| Formula | Space group | Method | C44 [GPa] | Hill-averaged Poisson ratio | Polycrystalline P-wave velocity [km s⁻¹] | Polycrystalline shear wave velocity [km s⁻¹] | Debye temperature from elastic constants [K] |
|---|---|---|---|---|---|---|---|
| CoNiAl6 | R3m, no. 160 | EAM (force field) | 28.82 | 0.312 | 5.379 | 2.811 | 376.9 |